formula; symmetry; case; functional; remark; γ_surf [J/m2]
ZnSb2; P21/c, #14; (001) face, 12.9 Å thick film; BEEF-vdW; doubtful: it includes the strain energy of another functional's geometry; 0.4
YRhGe; Pnma, #62; (110) face, 3.6 Å thick film; MACE-MPA-0 (machine-learned potential); -; 1.3
Fe2Pd3Ni; C2/m, #12; (100) face, 7.9 Å thick film; GGA-PBEsol; -; 2.1
La2Ni2GeSi; P-6m2, #187; (11-20) face, 4.1 Å thick film; HSE; doubtful: it includes the strain energy of another functional's geometry; 1.3